With HSE, we obtain for orthorhombic cadmium diphosphide a κph at room temperature along the most thermally conductive direction, from the BTE at the HSE06 level of 11.13 W/(m·K).
Calculations on InMg2BiN4 (Pmn2_1, No. 31) with HSE yield a κph at room temperature along the most thermally conductive direction, from the BTE at the HSE06 level of 58.68 W/(m·K).